Calculations on the ligand-exchange equilibrium [CrO2(OH)2] + C2H5NO2 ⇌ [CrO3(C2H5NO2)] + H2O in water (ligand, in any protonation state: glycinate) with PBE0-D3(BJ)/SMD//B3LYP-D4 with no outer waters (remark: not checked against measurements, and ωB97M-V/SMD's mean absolute error on binding constants is 9.3 log units) yield a base-10 logarithm of the equilibrium constant at 25 °C of 3.3.